DFT results

Crystal	Case	Theory	Remark	Result
bare wurtzite ZnO(10-10)	Zn atom (in C2H5Zn; bonded to C, and to O of the surface) of the adsorbed product of the step ZnEt2 → ZnEt* + Et*, coverage 0.75 per nm²	PBEsol ΔSCF on r²SCAN+rVV10 geometries	its lab check passed, but had no case like this; the product may have lower forms	Zn 2p3/2 core-level shift with respect to the substrate line 1.45 eV
am-InGaZnO4 with a surface OH concentration of 6.9 per nm²	surface Zn atom (bonded to 3 O, and to O of the adsorbate; 0.8 Å below the adsorbate-free surface's top heavy atom) beside the adsorbed product of the step O-Sn(OMe)3* + H2O → O-Sn(OH)(OMe)2* + MeOH (earlier: Sn(OMe)4 monomer binds at O-H and loses OMe as MeOH), coverage = 0.86/nm2	r²SCAN ΔSCF on r²SCAN+rVV10 geometries	its lab check passed, but had no case like this; one small patch, and a learned potential made the glass; the surface is metastable, as it has a lower form; the product may have lower forms	Zn 2p3/2 core-level shift with respect to the substrate line 0.55 eV; initial-state component of the Zn 2p3/2 binding energy shift with respect to the substrate line 0.32 eV; ΔBE_final(Zn 2p3/2) vs. substrate peak 0.23 eV